First-principles data

## rocksalt GaN co-doped with 8.33% Mg on the cation sublattice and 8.33% O on the anion sublattice, fully relaxed Ga44Mg4N44O4 supercell, one special quasi-random structure
HSE06 on r²SCAN+rVV10 geometries results
remark: the same calculation in r2SCAN+rVV10 missed its lab check
energy relative to the wurtzite phase: 803.5 meV per formula unit

## nonpolar layered hexagonal AlN in which the layers are held flat and boron substitutes for 16.7% of the cations by filling neighboring basal layers in sequence, relaxed lattice, Al40B8N48 simulation cell
HSE06 on r²SCAN+rVV10 geometries results
remark: not checked against measurements
energy relative to the wurtzite phase: 366.2 meV per formula unit

## layered hexagonal (held flat) GaN with Sc on 66.7% of the cation sites, stress-free, one quasi-random Sc32Ga16N48 cell
r²SCAN+rVV10 results
remark: not checked against measurements
energy relative to the wurtzite phase: 9.6 meV per formula unit

## cubic zinc-blende Al0.67Sc0.33N with 8.33% of the cations substituted by Y, fully relaxed Al28Sc16Y4N48 supercell, one special quasi-random structure
r²SCAN results
remark: not checked against measurements
energy relative to the wurtzite phase: 130.5 meV per formula unit

## cubic zinc-blende Al0.75Sc0.25N with 16.7% of the cations substituted by Ga, fully relaxed Al28Sc12Ga8N48 supercell, one special quasi-random structure
r²SCAN results
remark: not checked against measurements
energy relative to the wurtzite phase: 89.1 meV per formula unit

## cubic zinc-blende AlN with 8.33% of the cations substituted by Cr, fully relaxed Al44Cr4N48 supercell, one special quasi-random structure
LDA results
remark: not checked against measurements
energy relative to the wurtzite phase: 15.9 meV per formula unit

## layered hexagonal (held flat) GaN with Sc on 37.5% of the cation sites, stress-free, one quasi-random Ga30Sc18N48 cell
HSE06 on r²SCAN+rVV10 geometries results
remark: not checked against measurements
energy relative to the wurtzite phase: 176.1 meV per formula unit

## Ga-doped rocksalt Al0.67Sc0.33N with 16.7% of the cation sites substituted, fully relaxed Al24Sc16Ga8N48 supercell, one special quasi-random structure
LDA results
remark: the same calculation in r2SCAN+rVV10 missed its lab check
energy relative to the wurtzite phase: 92.2 meV per formula unit

## layered hexagonal (held flat) AlN with Be on 4.17% of the cation sites and O on 4.17% of the anion sites, stress-free, one quasi-random Al46Be2N46O2 cell
r²SCAN results
remark: not checked against measurements
energy relative to the wurtzite phase: 232.8 meV per formula unit

## zinc blende Al0.75Sc0.25N doped with Ge on 12.5% of cation sites, charge-compensated by cation vacancies on 4.17% of cation sites, fully relaxed Al28Sc12Ge6N48 supercell, one special quasi-random structure
r²SCAN results
remark: not checked against measurements
energy relative to the wurtzite phase: 90.2 meV per formula unit

## sphalerite-type AlN with Be and Hf occupying 16.7% and 16.7% of the cation sublattice, respectively, fully relaxed Al32Be8Hf8N48 supercell, one special quasi-random structure
r²SCAN+rVV10 results
remark: not checked against measurements; sensitive to the k-mesh or electronic state
energy relative to the wurtzite phase: 59.7 meV per formula unit

## magnesium-doped ZnO, hexagonal BN-like polymorph with planarity enforced, 66.7% cation-site doping, fully relaxed Mg32Zn16O48 supercell, one special quasi-random structure
LDA results
remark: not checked against measurements
energy relative to the wurtzite phase: -34.2 meV per formula unit

## lithium and vanadium co-doped AlN, rocksalt phase, at 16.7% and 16.7% of the cation sites, respectively, fully relaxed Al32Li8V8N48 supercell, one special quasi-random structure
LDA results
remark: the same calculation in r2SCAN+rVV10 missed its lab check; a structure wasn't relaxed in its final electronic state; a structure has almost no gap, so the k-mesh may be too coarse; sensitive to the k-mesh or electronic state
energy relative to the wurtzite phase: -97.7 meV per formula unit

## zinc blende GaN, variable-cell relaxation to zero stress
LDA results
remark: not checked against measurements
energy relative to the wurtzite phase: 10.8 meV per formula unit

## sphalerite-type GaN with Li and Zr occupying 2.08% and 4.17% of the cation sublattice, respectively, fully relaxed Ga45Zr2LiN48 supercell, one special quasi-random structure
GGA-PBEsol results
remark: not checked against measurements
energy relative to the wurtzite phase: 21.8 meV per formula unit

## beryllium-doped Zn0.67Mg0.33O, hexagonal BN-like polymorph with planarity enforced, 16.7% cation-site doping, fully relaxed Zn24Mg16Be8O48 supercell, one special quasi-random structure
HSE06 on r²SCAN+rVV10 geometries results
remark: not checked against measurements
energy relative to the wurtzite phase: 112.0 meV per formula unit